First-principles data

compound  space group  system  theory  remark  result
Hf3ZrTa2N6  C2, monoclinic  -  PET-OMAD-S (machine-learned potential)  -  highest Gamma-point phonon wavenumber of the calculated cell 588.5 cm-1
B4AsP3  Cm  -  DFT-LDA  -  E_f -0.32 eV/atom
Mg2Si2P3Bi  C2, monoclinic  -  hybrid DFT (HSE06)  -  calculated lowest direct band-gap energy E_dir 1.429 eV; harmonic mean of the directional hole effective masses 0.283 m_0
PdPbS4  C2/m, monoclinic  -  r²SCAN+rVV10  -  volume per atom 21.1 Å³ per atom
delafossite AgAlO2  R-3m, rhombohedral  at p = 12 GPa  DFT (PBEsol)  -  G_Hill 62.45 GPa; E_VRH 171.4 GPa; elastic tensor component C11 380.1 GPa; elastic tensor component C12 120.1 GPa; elastic tensor component C13 108.3 GPa
V2C  R-3m  on the lattice of Mo2C  hybrid DFT (HSE06)  -  D(E) averaged from about 0.2 eV below to about 0.2 eV above E_F 0.623 states/eV per atom; Fermi-surface average of v_F 2.391 10⁵ m/s
BaMgCu2  C2/m, monoclinic  -  r²SCAN+SOC  -  calculated VBM–CBM gap 0.00 eV
Rb2Li2TeSe  Imma, orthorhombic  -1% axial strain in the [001] direction  DFT (r2SCAN)  without LO-TO splitting  maximum zone-center phonon frequency (no LO-TO splitting) 339 cm-1
WAlO4  Cmmm  -  DFT-LDA  -  calculated VBM–CBM gap 0.00 eV
ZnGa4P4S  R3m  +1% biaxial strain in the (11-20) plane  HSE12  -  calculated VBM–CBM gap 2.45 eV
CoPt7  Fm-3m, cubic  -  PET-OMat-S (machine-learned potential)  -  G_Hill 63.04 GPa; E_VRH 172.8 GPa; elastic tensor component C11 277.6 GPa; elastic tensor component C12 195.4 GPa; elastic tensor component C44 83.95 GPa; VRH Poisson's ratio 0.371
ScInS3  P21/m  -0.75% uniaxial strain along [010]  HSE06+D3  -  lowest zone-center optical phonon frequency (negative if imaginary) 29.68 cm-1
In3GaAl3As7  R3m, rhombohedral  in the In3GaAl3Sb7 lattice  DFT (r2SCAN)  -  average nearest-neighbor distance 2.688 Å; ⟨d⟩ from the As site to its 4 NNs 2.744 Å
V6IrGa  Pm-3, cubic  -  DFT (PBEsol)  -  VRH Poisson's ratio 0.298; longitudinal acoustic velocity (polycrystalline average) 6.338 km s⁻¹; v_t (polycrystal) 3.398 km s⁻¹; Debye temperature from elastic constants 478.4 K
CsZnTlF4  I4mm, tetragonal  +2% axial strain in the [001] direction  r²SCAN+SOC  -  strain energy per atom 0.762 meV atom⁻¹; σ (uniaxial, tension positive) 0.649 GPa
Ba4SnP  P4/mmm, tetragonal  in the Sr4SnP lattice  DFT (PBEsol)  -  c-axis resistivity–mean free path product 29.31 10⁻¹⁶ Ω m²
LaBi2O4Br  P4/mmm  +1.6% uniaxial strain along [100]  DFT (PBEsol)  without LO-TO splitting  maximum zone-center phonon frequency (no LO-TO splitting) 495 cm-1
Mg2LaZn2  Fmmm, orthorhombic  -  vdW-DF3-opt2  -  volume per atom 22.5 Å³ per atom
Mo2Cr3Fe  R-3m, rhombohedral  -  hybrid DFT (HSE06)  -  volume per atom 12.4 Å³ per atom
ScIrGa2  Cmcm, orthorhombic  -3% axial strain in the [010] direction  hybrid DFT (HSE06)  -  volume per atom 16.8 Å³ per atom
CaRuAs  P-6m2  -  DFT (PBEsol)  doubtful  Fermi-surface average of v_F 3.408 10⁵ m/s
Sn2Y2Cu2As3P  Cm, monoclinic  -  PET-MAD-S 1.6 (machine-learned potential)  -  E_f -0.70 eV/atom
Ba2CuZnSn2  P-6m2, hexagonal  -  DFT (PBEsol)  -  D(E) averaged from about 0.2 eV below to about 0.2 eV above E_F 0.587 states/eV per atom; G_Hill 21.61 GPa; E_VRH 55.35 GPa; elastic tensor component C11 78.91 GPa; elastic tensor component C12 41.74 GPa; elastic tensor component C13 22.53 GPa
RuRh3Pt4  P4/mmm  on the lattice of RuRh3Al4  WC  -  D(E) averaged from about 0.2 eV below to about 0.2 eV above E_F 1.295 states/eV per atom